Q: What does r2SCAN give for CaPtCuSi₂ (#119)?
A: The unscreened Drude plasma frequency ħω_p is 5.46 eV, the minimum unscreened ħω_p over polarizations is 5.32 eV, the lowest plasmon frequency is 16.26 eV, the localised surface plasmon Q factor (−ε1/ε2) for 633 nm light is 0.59, the solar absorptance αs (opaque) is 39 % and the visible light transmittance of a 10 nm film is 46 %.

Q: What does r2SCAN give for CeAl₄ (#139)?
A: The unscreened Drude plasma frequency ħω_p is 4.52 eV, the lowest plasmon frequency is 13.81 eV, the solar absorptance αs (opaque) is 37 %, the visible light transmittance of a 10 nm film is 16 %, the spectral extent of optical hyperbolicity is 0.00 eV and the average interband ε₂ between 800 and 2500 nm is 44.